compound, space group, case, theory, polarization-dependent absorption edge shift including spin-orbit effects [eV], absorption coefficient at 589 nm with SOC [per μm], high-frequency dielectric constant in the independent-particle approximation with spin-orbit coupling, SOC-corrected Abbe value
LiSb(CO3)2, R-3, "gap: HSE06, wavelength: 589, thickness: 500", "r²SCAN with spin-orbit coupling, by independent particles and with the shift to HSE06's gap", 0.00, 0.00, 3.96, 20.1
KSbBr₄, No. 52, "gap: HSE06, wavelength: 589, thickness: 500", "r²SCAN with spin-orbit coupling, by independent particles and with the shift to HSE06's gap", 0.00, 0.00, 4.36, 10.5